- trigonal ordered In0.5Al0.5N (space group P3m1, trigonal), neutral aluminum monovacancy, +1.6% biaxial strain in the (0001) plane of the ordered structure, 36-atom supercell: AM05 total spin magnetic moment of the cell 2.946 μB, largest single-site spin moment (m_max) 0.578 μB
- GeSi5 (space group P2/m), N substituting for Ge, 1 in 4: DFT (PBE) (remark: doubtful) total spin magnetic moment of the cell 0.109 μB, largest single-site spin moment (m_max) 0.015 μB